Computed values

We ran r2SCAN+rVV10 on MnOSe in Pnma (at 600 K) and found that its cubic forces at classical thermal displacements percent of harmonic is 25, its four phonon percent of heat carrying phonons scattering is 8 and its tunnelling percent of conductivity is 1. We ran r2SCAN+U on ScFe2BiO6 in R3 (at 600 K) and found that its cubic forces at classical thermal displacements percent of harmonic is 22, its four phonon percent of heat carrying phonons scattering is 14 and its tunnelling percent of conductivity is 35. When Ir3Fe in Pm-3m (at 300 K) is calculated with r2SCAN, the cubic forces at classical thermal displacements percent of harmonic is 16, the four phonon percent of heat carrying phonons scattering is 10 and the tunnelling percent of conductivity is 2. We ran r2SCAN on V2YGdO8 in I-4m2 (at 600 K) and found that its cubic forces at classical thermal displacements percent of harmonic is 20, its four phonon percent of heat carrying phonons scattering is 12 and its tunnelling percent of conductivity is 13. When GaRhRuTi in F-43m (at 600 K) is calculated with r2SCAN, the cubic forces at classical thermal displacements percent of harmonic is 15, the four phonon percent of heat carrying phonons scattering is 18 and the tunnelling percent of conductivity is 1. We ran r2SCAN on ordered BeSnAs0.5P1.5 in C2 (at 600 K) and found that its cubic forces at classical thermal displacements percent of harmonic is 22, its four phonon percent of heat carrying phonons scattering is 12 and its tunnelling percent of conductivity is 1. We ran r2SCAN on Ba2Zr7O16 in R-3 (at 300 K) and found that its cubic forces at classical thermal displacements percent of harmonic is 13, its four phonon percent of heat carrying phonons scattering is 4 and its tunnelling percent of conductivity is 14. When Y3Gd5O12 in I212121 (at 300 K) is calculated with r2SCAN, the cubic forces at classical thermal displacements percent of harmonic is 14, the four phonon percent of heat carrying phonons scattering is 2 and the tunnelling percent of conductivity is 6.